DFT results

LaZn2Ge2 [P-3m1] / DFT-r2SCAN / c-axis resistivity–mean free path product: 13.21 10⁻¹⁶ Ω m²